Within PET-MAD-S 1.6 (machine-learned potential), rhombohedral NiCu2In4 (R-3m, rhombohedral) (+3% biaxial strain in the (0001) plane, other dimensions held) is found to have a total energy per atom referenced to zero strain of 16.74 meV/atom and an average of the two in-plane principal stresses (tension taken as positive) of 4.308 GPa.
CsClF6 (R-3m) (-1% uniaxial strain along [11-20]) was studied in DFT (LDA), where its total energy per atom referenced to zero strain equals 0.053 meV/atom and its uniaxial tensile stress (negative in compression) equals -0.127 GPa.
Within rigid-ion Morse (force field), lithium niobate-type MgTiO3 (-1.5% uniaxial strain along [0001]) is found to have a total energy per atom referenced to zero strain of 1.948 meV/atom and a uniaxial tensile stress (negative in compression) of -4.081 GPa.
Rb2TeO2F4 (I4/m) (-0.8% uniaxial strain along [001]) was studied in DFT-r2SCAN, where its total energy per atom referenced to zero strain equals 0.055 meV/atom and its uniaxial tensile stress (negative in compression) equals -0.113 GPa.